Simulation summary

Within r2SCAN+D3(BJ), trigonal ZrPt3S4Se4 in P3m1 (remark: doubtful: the cell and its end members may not have kept one structure) is found to have an excess enthalpy over a mechanical mixture of P3m1 PtSSe and P3m1 ZrSSe of 72.69 meV per atom.